Simulation summary

Within HSE06-D3(BJ) on r²SCAN+rVV10 geometries, one N atom on free-standing graphene with a divacancy rebuilt as three pentagons and three heptagons (remark: r2SCAN+rVV10 missed the one such barrier measured; bonds of the sheet break open; only between two bound sites, not for getting free; leaving the opening costs more; partly strain, at r2SCAN+rVV10's lattice constant) is found to have a through-sheet diffusion barrier measured from the landing position of 0.07 eV.